beta-silicon nitride, substitutional Ce impurity at the Si site by DD-RSH-CAM (remark: this charge state isn't settled) -> distance from the Ce atom to its nearest neighbour, N (charge -3) 2.16 Å, displacement of the Ce atom from the lattice site (charge -3) 0.29 Å